ZnN$_2$F$_2$ (C2/m), under an applied pressure of 0.5 GPa
functional: r2SCANh
calculated smallest valence-to-conduction band gap at the same k-point: 6.681 eV

NaZnAsO$_4$ (I-4), -2% [100] uniaxial strain
functional: LDA
average volume per atom: 13.2 Å3/atom

Ag$_3$CuCl$_4$ (I-42m), (100) plane strained biaxially by +3.6%
functional: PBEsol
calculated smallest valence-to-conduction band gap at the same k-point: 0.382 eV

KRb3H4Po4 (Imm2)
functional: GAM
ΔH$_f$: -0.44 eV atom⁻¹

InGa$_2$Al$_3$P$_6$ (P3m1)
functional: GFN1-xTB (tight binding)
C$_{44}$: 27.68 GPa
VRH Poisson's ratio: 0.290
empirically estimated Vickers hardness: 5.210 GPa
longitudinal sound velocity v$_l$ (polycrystalline): 6.029 km s⁻¹
v$_t$ (polycrystal): 3.277 km s⁻¹
θ$_D$ from elastic constants: 385.9 K

Sr$_2$PbS$_3$ (P-3m1)
functional: PET-OMat-S (machine-learned potential)
min. optical phonon freq. at Γ (imag. as negative): 44.16 1/cm

BaGa3Si (I4mm)
functional: r²SCAN
DOS near E$_F$ (about ±0.4 eV): 0.228 states/eV per atom

K$_2$CdSiTe$_4$ (I-42m)
functional: WC
remark: doubtful
hole conductivity effective mass (directional harmonic mean): 0.640 m₀

TiW$_2$O$_8$ (P-3m1)
functional: N12
average electron effective mass: 0.93 m₀

Cs2OsO2F4 (C2/m), +2.4% uniaxial strain along [001]
functional: r²SCAN
min. optical phonon freq. at Γ (imag. as negative): 54.66 1/cm
mean electronic dielectric constant ε$_∞$: 2.586
n$_{avg}$ (long-wavelength limit, mean over directions): 1.608

CsCaSbBr$_6$ (P312)
functional: PET-OMAD-S (machine-learned potential)
C$_{44}$: 4.57 GPa
VRH Poisson's ratio: 0.355
longitudinal sound velocity v$_l$ (polycrystalline): 2.184 km s⁻¹
v$_t$ (polycrystal): 1.036 km s⁻¹
θ$_D$ from elastic constants: 100.4 K

CaHfSiO$_5$ (C2/c)
functional: r²SCAN
ΔH$_f$: -3.47 eV atom⁻¹

CsNaLi2Sn2S4 (Cm)
functional: r²SCAN
min. optical phonon freq. at Γ (imag. as negative): 14.25 1/cm
mean electronic dielectric constant ε$_∞$: 4.582
n$_{avg}$ (long-wavelength limit, mean over directions): 2.140

Ir2CoNiCu2Al6 (I4mm)
functional: LDA
remark: doubtful: it includes the strain energy of another functional's geometry
ΔH$_f$: -0.64 eV atom⁻¹

LaSc$_2$Ga$_3$ (P4/mmm), (001) plane strained biaxially by +1.6%
functional: HSE06
average volume per atom: 21.6 Å3/atom

Rb4AuCl3 (Cmmm), on the lattice of Rb4AuBr3
functional: LDA
calculated smallest valence-to-conduction band gap at the same k-point: 3.345 eV